Calculated properties

| Crystal | Symmetry | Case | Theory | Remark | Result |
|---|---|---|---|---|---|
| m-zirconium(IV) oxide | - | nearest-neighbor Sc_Zr–Ti_Zr pair, charge 0, spin 1/2, about C1 symmetry, nucleus: Ti with 7 O at 1.81 to 2.44 Å, part of the defect, 4.21 Å from the atom with the most spin | DD-PBE0 on HSE06 geometries | transition-metal guests' couplings missed their lab check; a lower, rearranged state exists | ⁴⁷Ti isotropic hyperfine coupling constant 0.00 MHz; ⁴⁷Ti anisotropic hyperfine coupling b (A∥ = a + 2b) -0.04 MHz |
| tetragonal strontium titanium trioxide | No. 140 | Tc_Ti defect, charge +2, spin 1/2, about C1 symmetry, nucleus: Ti with 6 O at 1.89 to 2.01 Å, 3.94 Å from the atom with the most spin | HSE06 hybrid DFT | hardly checked against measurements for such a metal; some of the distortion may be the host's own | ⁴⁷Ti isotropic hyperfine coupling constant 0.87 MHz; ⁴⁷Ti anisotropic hyperfine coupling b (A∥ = a + 2b) 0.07 MHz |
| rutile titanium(IV) oxide | No. 136 | nearest-neighbor Al_Ti–F_O pair, charge -1, spin 1/2, about C1 symmetry, nucleus: Ti with 6 O at 1.92 to 2.00 Å, 3.57 Å from the atom with the most spin, mean of 2 alike | r²SCAN on HSE06 geometries | hardly checked against measurements for such a metal; much of the isotropic part may be the PAW potential's error; the orbital term is left out, and may be large; in a test radical the isotropic part was over 25% off the all-electron value | ⁴⁷Ti isotropic hyperfine coupling constant -1.50 MHz |
| wurtzite AlN | P63mc | Mg on Al's site next to Ti on Al's site, charge -1, spin 1/2, about Cs symmetry, nucleus: Ti with 4 N at 1.90 to 2.09 Å, part of the defect and with the most spin | PBEsol on HSE06 geometries | transition-metal guests' couplings missed their lab check; much of the isotropic part may be the PAW potential's error; the orbital term is left out, and may be large | ⁴⁷Ti isotropic hyperfine coupling constant 27.9 MHz |
| 4H-carborundum | - | nearest-neighbor Ti_Si–N_i pair, 4H polytype, charge +2, spin 1/2, on the quasi-cubic site of Si, about Cs symmetry, nucleus: Ti with 5 C at 1.96 to 2.79 Å, 1 N at 2.15 Å and 2 Si at 2.64 Å, part of the defect, 2.15 Å from the atom with the most spin | HSE06 hybrid DFT | transition-metal guests' couplings missed their lab check | ⁴⁷Ti isotropic hyperfine coupling constant 1.55 MHz; ⁴⁷Ti anisotropic hyperfine coupling b (A∥ = a + 2b) 0.48 MHz |